We ran r2SCAN meta-GGA on tetragonal ordered Li₂S₀.₅Se₀.₅ in P4/mmm, tetragonal and found that its energy of formation is -1.49 eV per atom.

When tetragonal LaLuScAg₃ in I4/mmm, tetragonal is calculated with vdW-DF-C09 (remark: doubtful: it includes the strain energy of another functional's geometry), the energy of formation is -0.26 eV per atom.